First-principles data

schafarzikite-type MgSb$_2$O$_4$ was studied in HSE, where its magnetic moment per atom equals 0.00 Bohr magnetons per atom.
Within r²SCAN, Zr$_{15}$O$_8$ (space group P31m, trigonal) (remark: the magnetic order is undecided) is found to have a magnetic moment per atom of 0.04 Bohr magnetons per atom.
Within r²SCAN, Sr$_2$Th$_3$Ge$_3$C (space group P6$_3$/mcm, hexagonal) is found to have a magnetic moment per atom of 0.00 Bohr magnetons per atom.
Within r²SCAN, PdTe2 (space group Pnnm) is found to have a magnetic moment per atom of 0.00 Bohr magnetons per atom.
Within GGA-PBEsol, La$_4$N$_2$F (space group R$\bar{3}$m, rhombohedral) is found to have a magnetic moment per atom of 0.00 Bohr magnetons per atom.
Within r²SCAN, In$_2$VO$_4$(AsO$_4$) (space group Pmmn, orthorhombic) is found to have a magnetic moment per atom of 0.00 Bohr magnetons per atom.
Cs$_2$RbLaF$_6$ (space group P2$_1$/c, monoclinic) was studied in r²SCAN, where its magnetic moment per atom equals 0.00 Bohr magnetons per atom.
Within r²SCAN, BaNb$_2$O$_6$ (space group P4, tetragonal) is found to have a magnetic moment per atom of 0.00 Bohr magnetons per atom.
Mg$_9$Sb$_2$AsN$_3$ (space group Cmmm, orthorhombic) was studied in r2SCAN+rVV10, where its magnetic moment per atom equals 0.00 Bohr magnetons per atom.
Within r²SCAN, Ta$_5$Ga$_2$Sn (space group Fmmm, orthorhombic) is found to have a magnetic moment per atom of 0.00 Bohr magnetons per atom.
Be49C17N10 (space group R3m) was studied in r²SCAN, where its magnetic moment per atom equals 0.00 Bohr magnetons per atom.
Sr$_2$Ca$_3$CdO$_6$ (space group Fddd, orthorhombic) was studied in r²SCAN, where its magnetic moment per atom equals 0.00 Bohr magnetons per atom.
Within r2SCAN+rVV10, Cs6PdI4 (space group R-3c) is found to have a magnetic moment per atom of 0.00 Bohr magnetons per atom.
Hf$_7$Ni$_8$Sn$_4$Sb$_4$ (space group I$\bar{4}$m2, tetragonal) was studied in r2SCAN+rVV10, where its magnetic moment per atom equals 0.00 Bohr magnetons per atom.
SrGe$_7$N$_{10}$ (space group Pc, monoclinic) was studied in GGA-PBEsol, where its magnetic moment per atom equals 0.00 Bohr magnetons per atom.
α-Ge$_3$N$_4$ was studied in r2SCAN+rVV10, where its magnetic moment per atom equals 0.00 Bohr magnetons per atom.
RbScTe2 (space group P63/mmc) was studied in r2SCAN+rVV10, where its magnetic moment per atom equals 0.00 Bohr magnetons per atom.
Sc$_4$Ta$_3$C$_7$ (space group R$\bar{3}$m, rhombohedral) was studied in r²SCAN, where its magnetic moment per atom equals 0.00 Bohr magnetons per atom.
Hf2Ti2RuIr3 (space group Amm2) was studied in OFR2, where its magnetic moment per atom equals 0.00 Bohr magnetons per atom.
Li$_2$Zn$_{11}$Ni$_9$Al$_2$O$_{24}$ (space group P$\bar{3}$m1, trigonal) was studied in r2SCAN+U, where its magnetic moment per atom equals 0.00 Bohr magnetons per atom.
Co$_4$Sc$_3$GaCr$_4$O$_{16}$ (space group P2, monoclinic) was studied in r²SCAN, where its magnetic moment per atom equals 0.00 Bohr magnetons per atom.
Within r²SCAN, Rb$_4$Nb$_9$O$_{16}$ (space group C2/m, monoclinic) is found to have a magnetic moment per atom of 0.00 Bohr magnetons per atom.
RbWO$_3$ (space group Pm$\bar{3}$m, cubic) was studied in r²SCAN (remark: the magnetic order is undecided), where its magnetic moment per atom equals 0.02 Bohr magnetons per atom.
Within PBE0, InAl(PO4)2 (space group C2/m) is found to have a magnetic moment per atom of 0.00 Bohr magnetons per atom.
Cu$_6$AuO$_8$ (space group P2/m, monoclinic) was studied in r²SCAN (remark: the magnetic order is undecided), where its magnetic moment per atom equals 0.00 Bohr magnetons per atom.
Be$_2$SiC$_2$ (space group P6$_3$cm, hexagonal) was studied in r²SCAN, where its magnetic moment per atom equals 0.00 Bohr magnetons per atom.
Pt$_4$Si$_7$ (space group Fd$\bar{3}$m, cubic) was studied in GGA-PBEsol, where its magnetic moment per atom equals 0.00 Bohr magnetons per atom.
Within r2SCAN+rVV10, Mg3CTe (space group Pm-3m) is found to have a magnetic moment per atom of 0.00 Bohr magnetons per atom.
Mg$_{34}$SiTe$_{36}$ (space group Pm, monoclinic) was studied in r2SCAN+rVV10, where its magnetic moment per atom equals 0.00 Bohr magnetons per atom.
Within r2SCAN+rVV10, Pb$_2$MgCl$_6$ (space group P$\bar{3}$, trigonal) is found to have a magnetic moment per atom of 0.00 Bohr magnetons per atom.
Within r²SCAN, reidite (ZrSiO$_4$) (space group I4$_1$/a, tetragonal) is found to have a magnetic moment per atom of 0.00 Bohr magnetons per atom.
Within r²SCAN, NdMg$_2$Ni (space group Cmcm, orthorhombic) (remark: 4f moments left out) is found to have a magnetic moment per atom of 0.00 Bohr magnetons per atom.